Computed values

Within PBEsol+DMFT, orthorhombic MoRu5 (Cmmm) is found to have a largest lasting moment of a d shell in the paramagnet of 0.163 μB, a largest instantaneous moment of a d shell of 1.771 μB and a mass enhancement of the quasiparticles of 1.205.
tetragonal Pu3Sn (P4mm) was studied in PET-OMat-S (machine-learned potential) (remark: doubtful), where its formation energy equals -0.35 eV/atom.
trigonal Hf3TiS4Se4 (P-3m1) ((0001) biaxial strain, ε = +1%) was studied in HSE06+D3(BJ), where its calculated band gap equals 0.63 eV.
Within PET-MAD-S 1.6 (machine-learned potential), rhombohedral Cs3In3P2 (R-3m) is found to have a formation energy of -0.17 eV/atom.
Within HSE12, trigonal SrMgNi2Si2 (P-3m1) is found to have a calculated band gap of 0.00 eV.
Ta2Nb3Ti2 (R-3m) (on the lattice of Ta2W3Ti2) was studied in DFT-PBEsol, where its calculated band gap equals 0.00 eV.
Within DFT-r2SCAN, tetragonal Ir4HgGa3 (P4/mmm) (in the unit cell of Ir4ZnGa3) is found to have a density of states within about 0.2 eV of the Fermi level of 0.191 states/eV per atom.
triclinic CsSe3 (P-1) was studied in DFT-HSE06, where its calculated band gap equals 1.80 eV.
rhombohedral LiFeHfTiO6 (R3) was studied in DFT-r2SCAN, where its magnetic moment equals 0.50 μB/atom.
tetragonal VCrPt6 (P4/mmm) ((001) biaxial strain, ε = +0.75%) was studied in DFT-r2SCAN, where its strain normal to the (001) plane equals -0.791 %.
monoclinic Lu2Si2Se7 (C2/m) was studied in LAK, where its calculated band gap equals 1.10 eV.
trigonal LiHf2N3 (P-3m1) was studied in DFT-PBEsol, where its formation energy equals -1.68 eV/atom.
Within DFT-r2SCAN, cubic Y2AuMg (Fm-3m) ((111) biaxial strain, ε = -1%) is found to have a density of states within about 0.2 eV of the Fermi level of 0.687 states/eV per atom, a mean Fermi velocity of 4.166 10⁵ m/s, an energy relative to the unstrained cell of 2.032 meV/atom and a mean in-plane stress, positive in tension of -1.331 GPa.
cubic Ba2ScAuS6 (Fm-3m) was studied in DFT-PBEsol, where its formation energy equals -1.15 eV/atom.
orthorhombic IrCr2SbO8 (Cmmm) (+1.5% uniaxial deformation along [001]) was studied in DFT-PBEsol, where its calculated band gap equals 0.00 eV.
cubic Rh7Cd (Fm-3m) was studied in DFT-PBEsol, where its bulk modulus equals 258 GPa.